Calculations on monoclinic TaCrIr₁₀ (C2/m) with PBEsol yield a density of states within about 0.4 eV of the Fermi level of 0.772 states/eV per atom, a spin polarisation near the Fermi level of 9.63 %, a shear modulus (Hill average) of 226.2 GPa, a Young's modulus (Hill average) of 560.9 GPa, a largest spin moment on one atom of 1.059 μB and a Poisson's ratio (Hill average) of 0.240.
With r2SCAN+SOC, we obtain for orthorhombic NbW₂Mo₉ (Immm) (under biaxial strain of -1.5% in the (010) plane) a density of states within about 0.4 eV of the Fermi level of 0.526 states/eV per atom, an energy relative to the unstrained cell of 10.86 meV/atom and a mean in-plane stress, positive in tension of -7.394 GPa.